DFT results

Crystal & Case & Functional & Remark & Standard deviation of the formation energy over sites neighboring voids, charge state 0, as two OH groups [eV] & Site-to-site standard deviation of the formation energy at void-adjacent sites for the undissociated molecule, q = 0 [eV] \\
\hline
one excess H₂O, molecular or hydrolysed into two hydroxyls, in a-GaZnO (Ga:Zn = 2:1) & Fermi level at the conduction band minimum, against water vapour & DD-PBE0 & a learned potential made the glass; not checked against measurements, and a related check on crystals missed; without dispersion & 0.37 & 0.13 \\